Calculated properties

| crystal | space group | system | method | remark | result |
|---|---|---|---|---|---|
| Hf2Zr2CN3 | Cm | periodic 4/4 multilayer | DFT-PBEsol | - | cell volume per atom 12 Å³ per atom |
| PtO2 | - | sheet, two layers, parallel, O over a deeper O | PBE+D3(BJ) | - | unit-cell parameter a 3.142 angstrom; mean NN distance 2.046 angstrom; height difference Δz between the highest and lowest atoms 6.121 angstrom; center-to-center interlayer distance 4.225 angstrom |
| Sn2Ge2SSeTe2 | Pm | 4 + 4 superlattice | DFT (LDA) | doubtful: it includes the strain energy of another functional's geometry | E_f -0.2 eV per atom |
| LaCoNiGe2 | P4/mmm | 2 + 2 superlattice | vdW-DF-C09 | - | cell volume per atom 17 Å³ per atom |
| HfSi2C3 | P63mc | - | DFT-PBEsol | - | cell volume per atom 12 Å³ per atom |
| KLaHf2O6 | P4/mmm | - | MACE-MPA-0+D3(BJ) (machine-learned potential) | - | bulk elastic modulus 178 GPa |
| AlGaN2 | P3m1 | periodic 1/1 multilayer | DFT-PBEsol | - | ρ_calc 4.731 g/cm^3; mean NN distance 1.910 angstrom; unit-cell parameter a 3.148 angstrom; c-axis length 5.100 angstrom; average distance d_avg from Ga to the 4 nearest atoms 1.942 angstrom; average distance d_avg from Al to the 4 nearest atoms 1.905 angstrom |
| Ta2NbC3 | P-62m | - | PET-OMat-S (machine-learned potential) | - | bulk elastic modulus 272 GPa |